r²SCAN+U run on Cu₅Mn₂P₄O₁₈H₂ [P1̄] finished: elastic constant (C24) = -16.3 GPa, elastic constant (C25) = 0.1 GPa, elastic constant (C26) = 14.9 GPa, elastic constant (C34) = -2.3 GPa, elastic constant (C35) = -11.3 GPa, elastic constant (C36) = 2.0 GPa
r2SCAN run on Al₄AuRu₃ [Pmmm] finished: elastic constant (C11) = 352 GPa, elastic constant (C12) = 130 GPa, elastic constant (C13) = 121 GPa, elastic constant (C22) = 365 GPa, elastic constant (C23) = 134 GPa, elastic constant (C33) = 344 GPa